Calculated properties

crystal & symmetry & functional & result \\
\hline
Ba2PdTiO6 & Fm-3m & DFT-HSE06 & calculated least direct gap 2.09 eV; calculated band gap with spin-orbit coupling 2.05 eV \\
InPS$_{4}$ & C222$_{1}$ & r2SCAN+rVV10 & mean electron mass 0.58 electron masses \\
Ti$_{4}$C$_{2}$SbTe & P-6m2 & DFT-r2SCAN & energy of formation -0.80 eV per atom \\
C$_{24}$H$_{26}$CuO$_{4}$ & P-1 & r2SCAN+rVV10 & nearest neighbours (H–C) 1.08 Å; nearest neighbours (C–O) 1.27 Å; nearest neighbours (C–C) 1.39 Å; nearest neighbours (Cu–O) 1.90 Å \\
Sc$_{2}$Cu$_{2}$Zn & P4/mbm & DFT-r2SCAN & nearest neighbours (Cu–Cu) 2.47 Å; nearest neighbours (Sc–Cu) 2.63 Å; nearest neighbours (Cu–Zn) 2.76 Å \\
TiFe$_{3}$Co$_{4}$ & Pmmm & DFT-r2SCAN & absorption of a small sphere in water (400 to 700 nm) 9.7 μm²/μm³; absorption of a small sphere in water (700 to 1350 nm) 3.9 μm²/μm³ \\
LiMn$_{2}$ZrSe$_{6}$ & P-3m1 & r2SCAN+rVV10 & nearest neighbours (Mn–Se) 2.52 Å; nearest neighbours (Zr–Se) 2.67 Å; nearest neighbours (Li–Se) 2.69 Å \\
Mn$_{2}$P$_{3}$O$_{10}$ & P-1 & r2SCAN+U & electron density of states mass 6.0 m_e; effective density of conduction states at 300 K 3.7e+20 per cm³; distance to the next conduction band of its spin 0.06 eV; distance to the conduction bottom of the other spin 2.29 eV; hole mass 7.0 m_e; hole density of states mass 5.1 m_e \\
Cs2SnVCl6 & Fm-3m & r2SCAN+U+rVV10 & net moment 0.00 μB per atom \\
Na$_{5}$CrBr$_{8}$ & Cmmm & r2SCAN+U+rVV10 & energy of formation -1.55 eV per atom \\
PbGdCuS$_{3}$ & Cmcm & DFT-r2SCAN & sizes of spin moments (with spin-orbit coupling, Gd) 6.93 μB \\
RuPt$_{3}$ & P4/nmm & DFT-r2SCAN & elastic constant (C11) 498 GPa; elastic constant (C12) 153 GPa; elastic constant (C13) 222 GPa; elastic constant (C33) 389 GPa; elastic constant (C44) 73.0 GPa; elastic constant (C66) 71.4 GPa \\